| Compound | Space group | Theory | Remark | Energy of mixing ΔE_mix (reference states: LaCuO3 and YCuO3, both in space group R-3c) [meV per atom] |
|---|---|---|---|---|
| LaYCu2O6 | R32 | MACE-MPA-0 (machine-learned potential) | doubtful: the cell and its end members may not have kept one structure | 3.079 |